DFT results

Task: estimate the r²SCAN+rVV10 result for the francium titanium selenide FrTiSe2 (C2/c).
Answer: electron effective mass m* 1.90 m_0

Task: estimate the r²SCAN+rVV10 result for the gallium aluminum sulfide GaAlS3 (Cmc21).
Answer: Ga 4s electron count per atom (filled states) 0.9, occupied Ga 4s band center relative to the valence band maximum -7.35 eV, Ga 4p electron count per atom (filled states) 1.7, Al 3p electron count per atom (filled states) 1.7, S 3p electron count per atom (filled states) 4.6 and occupied S 3p band center relative to the valence band maximum -2.50 eV

Task: estimate the HSE06 result for BiTeAt (P3m1).
Answer: computed band gap 1.46 eV

Q: What does r²SCAN+U give for the magnesium nickel manganese oxide Mg14NiMnO16 (P4/mmm)?
A: The average Bader charge of Mg is 1.74 e, the average Bader charge of Ni is 1.24 e, the average Bader charge of Mn is 1.46 e and the average Bader charge of O is -1.70 e.

Task: estimate the r2SCAN result for intermetallic Mg8IrBi2 (C2/m).
Answer: CIE L* 82, a* coordinate in CIELAB color space -2, CIE b* -4 and C* (CIELAB color) 4

Q: What does r2SCAN give for intermetallic Zr2CuAl3 (Cm)?
A: The closest Cu–Al contact distance is 2.43 angstrom, the shortest Al–Al bond length is 2.56 angstrom and the closest Zr–Al contact distance is 2.90 angstrom.

Q: What does r2SCAN give for Sn5Fe3Mn2Cu10S20 (I222)?
A: The closest Cu–S contact distance is 2.30 angstrom, the closest Fe–S contact distance is 2.32 angstrom, the closest Mn–S contact distance is 2.41 angstrom and the closest Sn–S contact distance is 2.44 angstrom.

Task: estimate the HSE06 result for the potassium rhodium plutonium sulfide KRhPu2S4 (Cmcm).
Answer: computed band gap 0.00 eV